Computed values

orthorhombic InSc2N3(001) surface (Cmcm, no. 63), 9.1 Å film by DFT-LDA → ionization energy 4.54 eV
monoclinic HgPb2O2Cl2 (C2/m, no. 12), nanosheet, 2 layers by rev-vdW-DF2 → ionization energy 6.14 eV
orthorhombic Zn5S3Se2(010) surface (Imm2, no. 44), 9.7 Å film by r²SCAN → ionization energy 5.95 eV
orthorhombic Cu2SiSe3(100) surface (Cmc2_1, no. 36), 11.5 Å film by HISS → ionization energy 5.89 eV